When a C atom (in C4H12NSi; bonded to 3 H and N; C-N 1.46 Å) of reacted SiMe2(NMe2)2 (split into C4H12NSi (on Ta) and C2H6N (on Ta)) on bare θ-TaN(0001), ending in Ta (coverage 1.12 per nm²) is calculated with r2SCAN on r2SCAN+rVV10 geometries (remark: the surface is metastable, as it has a lower form; other products may be lower), the ground-state partial charge on C from Bader analysis is 0.36 e, the Q_Bader of C (final state, incl. core-hole charge) is -0.79 e and the Bader electrons gained by the adsorbate upon core-hole creation (overestimates the charge transfer) is 0.60. When a C atom (bonded to 3 H and N; C-N 1.51 Å) of intact adsorbed SiMe3(NMe2) on AlN(0001), with three F for every four top Al atoms (coverage 1.00 per nm²) is calculated with r2SCAN on r2SCAN+rVV10 geometries (remark: the slab has an unscreened polarization field; a bond of the surface opens), the ground-state partial charge on C from Bader analysis is 0.16 e, the Q_Bader of C (final state, incl. core-hole charge) is -0.85 e and the Bader electrons gained by the adsorbate upon core-hole creation (overestimates the charge transfer) is 0.13. We ran r2SCAN on r2SCAN+rVV10 geometries on a C atom (bonded to H and 2 C) of intact adsorbed CpH on bare NiSi(010), in the setting Pnma, whose b is the shortest axis (coverage 0.89 per nm²) (remark: the thin slab distorts; the surface is metastable, as it has a lower form) and found that its ground-state partial charge on C from Bader analysis is -0.09 e, its Q_Bader of C (final state, incl. core-hole charge) is -1.21 e and its Bader electrons gained by the adsorbate upon core-hole creation (overestimates the charge transfer) is 0.70. When a C atom (bonded to 3 H and Si; one of 6 alike) of intact adsorbed SiMe3(NHSiMe3) on pristine GaAs(110) (coverage 0.74 per nm²) is calculated with r2SCAN on r2SCAN+rVV10 geometries, the ground-state partial charge on C from Bader analysis is -0.72 e, the Q_Bader of C (final state, incl. core-hole charge) is -1.42 e, the Bader electrons gained by the adsorbate upon core-hole creation (overestimates the charge transfer) is 0.13 and the CLS_max − CLS_min for C 1s over like atoms (initial state) is 0.17 eV.